First-principles data

Cu (Fm-3m), substitutional Cl-F pair (both on Cu sites), 108-site supercell, pair separation 2.83 Å, lattice-site separation 3.57 Å, 4 common host neighbors by DFT-r2SCAN → shortest F-Cu interatomic distance 2.20 angstrom, off-centre shift of fluorine relative to its lattice site 0.68 angstrom